Computed values

With Boltzmann equation in r2SCAN, we obtain for LuVIr2SbAs [P-4m2] (temperature: 300) a mean lattice thermal conductivity in r2SCAN at 300 K of 10.0 W/(m K), a lattice thermal conductivity in its worst direction at 300 K by the Boltzmann equation in r2SCAN of 9.26 W/(m K), a ratio of the best direction's lattice thermal conductivity to the worst's at 300 K by the Boltzmann equation in r2SCAN of 1.13, a mean width of the phonons, as a share of their frequency, at 300 K by the Boltzmann equation in r2SCAN of 0.70 % and a share of the lattice thermal conductivity that is tunnelling between modes at 300 K by the Boltzmann equation in r2SCAN of 0.86 %. With r2SCAN, we obtain for Ba3Bi4O12 [Im-3m] a resistivity at 300 K of a square wire 8 nm wide in r2SCAN of 78.4 μΩ cm. With r2SCAN+rVV10, we obtain for Ga2Ge3Se [I-4m2] a bulk modulus of 65 GPa. With r2SCAN, we obtain for Mg2VN2 [P-3m1] a bulk modulus of 104 GPa.